DFT results

near-interfacial V_In defect containing 2 added H atoms, a-HfO2 on a-In2O3, depth in a-In2O3 = 3.0 Å, relative to interface 1
functional: r²SCAN
remark: one site in one model; shallow levels aren't counted; includes a wider rearrangement of the stack
stable defect charge at EF − EV = 0, with EV that of a-In2O3: 5 e
q(EF = E_CBM), a-In2O3: -1 e